{"compound": "W2RuNi", "system": "(100) film, about 8 Å thick ({110} on the underlying tetragonal axes), with Ir for the outermost Ni", "method": "DFT (PBEsol)", "density of states N(E) averaged over approximately EF ± 0.2 eV [states/eV per atom]": 1.024}
{"compound": "Pd3 Pt4(100) slab", "space_group": "Immm", "system": "thickness t = 6.9 Å", "method": "BEEF-vdW", "density of states N(E) averaged over approximately EF ± 0.2 eV [states/eV per atom]": 1.862}
{"compound": "Cr1 Ge1", "system": "(10-10)-oriented film, thickness ~12 Å, Ga replacing the outermost Ge atoms", "method": "HSE06 hybrid DFT", "density of states N(E) averaged over approximately EF ± 0.2 eV [states/eV per atom]": 0.384}
{"compound": "Pt3Ni4", "space_group": "Immm", "system": "(010) surface, 8.9 Å film", "method": "WC", "density of states N(E) averaged over approximately EF ± 0.2 eV [states/eV per atom]": 1.570, "spin polarization around the Fermi energy [%]": -62.63, "maximum spin magnetic moment on a single atom [Bohr magnetons]": 0.826}
{"compound": "Ru5 Sc4 W1(101) slab", "space_group": "P4/mmm", "system": "thickness t = 12.3 Å", "method": "r2SCAN meta-GGA", "density of states N(E) averaged over approximately EF ± 0.2 eV [states/eV per atom]": 0.639}
{"compound": "C6 Mo2 Ti3 W1(100) slab", "space_group": "C2/m", "system": "thickness t = 4.6 Å", "method": "r2SCAN meta-GGA", "density of states N(E) averaged over approximately EF ± 0.2 eV [states/eV per atom]": 0.513}
{"compound": "C3 Si2 Ta1(11-20) slab", "space_group": "P3m1", "system": "thickness t = 8.5 Å", "method": "DFT-LDA", "density of states N(E) averaged over approximately EF ± 0.2 eV [states/eV per atom]": 0.358}
{"compound": "Bi1 Mg6 Sn5(001) slab", "space_group": "Immm", "system": "thickness t = 7.2 Å", "method": "DFT (PBEsol)", "remark": "doubtful", "density of states N(E) averaged over approximately EF ± 0.2 eV [states/eV per atom]": 0.486}
{"compound": "Ag2 Pd5(100) slab", "space_group": "C2/c", "system": "thickness t = 12.3 Å", "method": "HISS", "density of states N(E) averaged over approximately EF ± 0.2 eV [states/eV per atom]": 0.646}
{"compound": "Al2 Ba1 Pt2(100) slab", "space_group": "P4/nmm", "system": "thickness t = 8.9 Å", "method": "r2SCAN meta-GGA", "remark": "doubtful", "density of states N(E) averaged over approximately EF ± 0.2 eV [states/eV per atom]": 0.423}
{"compound": "Cu1 Pt2(001) slab", "space_group": "I4/mmm", "system": "thickness t = 22.3 Å", "method": "HSE12", "density of states N(E) averaged over approximately EF ± 0.2 eV [states/eV per atom]": 0.559}
{"compound": "Co1 Cu4 Ni1(11-20) slab", "space_group": "P3m1", "system": "thickness t = 7.5 Å", "method": "DFT (PBEsol)", "density of states N(E) averaged over approximately EF ± 0.2 eV [states/eV per atom]": 0.743, "spin polarization around the Fermi energy [%]": -53.99, "maximum spin magnetic moment on a single atom [Bohr magnetons]": 1.863}